Calculated properties

According to RPBE on rescaled r2SCAN geometries, an unsupported nanowire of diameter 1.25 nm with its axis along [0001], made of Pd₂Al₃ (P-3m1, no. 164) (40 atoms per repeat, as Al24Pd16, 300 K, current along the wire) (remark: not checked against measurements) has a ballistic conductance of 7.87 G₀, a conductance per unit cross-section in the ballistic limit of 0.481 ×10¹⁵ S/m², a Sharvin conductance per unit area relative to the bulk value of 1.06 and a σ/σ_bulk (same constant τ) of 0.745.